DFT results

According to r2SCAN, LiNiFeO4 (space group P-1) has a magnetic moment of 0.0 μB per atom.
At the r2SCAN+rVV10 level, Mn2ZrS6 (space group P-3m1) (remark: the magnetic order is undecided) shows a magnetic moment of 0.7 μB per atom.
At the r2SCAN+rVV10 level, NiC2O4 (space group P21/c, #14) shows a magnetic moment of 0.0 μB per atom.
According to PBEsol, InZr2N MAX phase has a magnetic moment of 0.0 μB per atom.